Simulation summary

When tetragonal CuTaSi (P4/nmm) is calculated with r²SCAN, the ΔE_f is -0.44 eV per atom.
When orthorhombic HfPt2O6 (Pnnm) is calculated with r²SCAN, the theoretical E_g is 1.03 eV.
We ran r2SCAN+rVV10 on chalcopyrite AgAlSe2 (I-42d) and found that its shear modulus is 16 GPa and its Young's modulus E is 44 GPa.
We ran r²SCAN on the (10-14) facet of rhombohedral Mo2Nb3B12 (R-3m) and found that its surface energy γ is 2.34 J m⁻².